First-principles data

Ir2HfMg (Fm-3m, cubic); PBEsol; density of electronic states g(E) within roughly 0.2 eV on either side of the Fermi level 0.095 states/eV per atom
B2 RuAl (Pm-3m), +0.75% biaxial strain in the (110) plane; LDA; density of electronic states g(E) within roughly 0.2 eV on either side of the Fermi level 0.767 states/eV per atom; Fermi velocity averaged over the Fermi surface 5.733 10⁵ m/s; energy relative to the unstrained structure 1.863 meV per atom; mean in-plane stress σ∥ (positive = tensile) 3.223 GPa